Formula & Space group & Functional & Result \\
\hline
cubic MgTiCo₂ & Fm-3m, No. 225 & r²SCAN & Mg–Co nearest-neighbor distance 2.58 Å; Ti–Co nearest-neighbor distance 2.58 Å \\
K3GaBi2 & Ibam & r2SCAN+rVV10 & Ga–Bi nearest-neighbor distance 2.83 Å; K–Bi nearest-neighbor distance 3.47 Å \\
orthorhombic NaCuSe₂ & Pnnm, No. 58 & r²SCAN & Cu–Se nearest-neighbor distance 2.34 Å; Na–Se nearest-neighbor distance 2.97 Å \\
orthorhombic HfAu₂Zn₈ & Immm, No. 71 & r²SCAN & NN Zn–Zn separation 2.57 Å; Au–Zn nearest-neighbor distance 2.67 Å; Hf–Zn nearest-neighbor distance 2.75 Å \\